Simulation summary

crystal; symmetry; system; method; density of states within about 0.4 eV of the Fermi level [states/eV per atom]
monoclinic Ag2In2MgSr; C2/m, #12; -; r²SCAN+D4; 0.385
monoclinic Se4WZn; C2/c, #15; under an applied pressure of 3 GPa; rVV10; 0.358
monoclinic Ba2Ga3In2Si3; C2, #5; -; HSE; 0.282
La2Ni2Zn; C2/m; -; r²SCAN; 0.754